DFT results

At the ωB97X-D3(BJ) level, an intermediate in the gas-phase ligand metathesis NbF5 + Ga(CH3)3 → Nb(CH3)F4 + Ga(CH3)2F (singlet, with both the old and the new bonds) shows a r_Nb–F (bond cleaved in the reaction) of 2.02 Å, a Mayer bond order of the Nb–F bond broken in the reaction of 0.51, a r_Ga–C (bond cleaved in the reaction) of 2.17 Å, a Mayer bond order of the Ga–C bond broken in the reaction of 0.43, a d(Nb–C) for the bond formed by the reaction of 2.38 Å and a MBO of the Nb–C bond that forms in the reaction of 0.71. According to ωB97X-D3(BJ), the product complex of the gas-phase ligand exchange Nb(CH3)3F2 + Al(CH3)3 → Nb(CH3)4F + Al(CH3)2F (singlet) has a r_Nb–F (bond cleaved in the reaction) of 2.14 Å, a Mayer bond order of the Nb–F bond broken in the reaction of 0.32, a r_Al–C (bond cleaved in the reaction) of 4.48 Å, a Mayer bond order of the Al–C bond broken in the reaction of 0.00, a d(Nb–C) for the bond formed by the reaction of 2.16 Å and a MBO of the Nb–C bond that forms in the reaction of 1.14. According to ωB97X-D3(BJ), the transition state of the gas-phase ligand exchange NbF5 + BBr3 → NbBrF4 + BBr2F (singlet path) has a breaking Nb–F bond length of 1.94 Å, a MBO(Nb–F) for the breaking bond of 0.67, a breaking B–Br bond length of 1.99 Å, a MBO(B–Br) for the breaking bond of 0.99, a length of the forming Nb–Br bond of 2.83 Å and a Mayer bond order between the bond-forming Nb and Br atoms of 0.47.